At the r²SCAN+rVV10 level, the reaction HfCl4 → HfCl3* + Cl* at a full inhibitor layer of 1-hexyne (bound by BuCCH → C6H9* + ½ H2; 5.4 per nm²) on bare W(110) (1.48 nm² cell) (remark: the inhibitors move aside, over an unknown barrier) shows a reacting Hf···Cl separation at the transition state of 2.93 angstrom, a reacting Hf···W separation at the transition state of 3.36 angstrom and a reacting Cl···W separation at the transition state of 2.77 angstrom.

According to r²SCAN+rVV10, the reaction HfCl4 → HfCl3* + Cl* at a full inhibitor layer of (dimethylamino)trimethylsilane (bound by SiMe3(NMe2) → SiC5H14N* + ½ H2; 1.9 per nm²) on bare (0001) face of ruthenium (1.57 nm² supercell) (remark: the inhibitors move aside, over an unknown barrier) has a reacting Hf···Cl separation at the transition state of 3.30 angstrom, a reacting Hf···Ru separation at the transition state of 2.51 angstrom and a reacting Cl···Ru separation at the transition state of 3.26 angstrom.